Q: What does DFT (r2SCAN) give for Y2CoGa [Amm2]?
A: The interband imaginary permittivity ε″ at 0.5 eV is 59, the interband imaginary permittivity ε″ at 0.75 eV is 44, the interband imaginary permittivity ε″ at 1 eV is 30, the interband imaginary permittivity ε″ at 1.25 eV is 24, the interband imaginary permittivity ε″ at 1.5 eV is 23 and the interband imaginary permittivity ε″ at 2 eV is 17.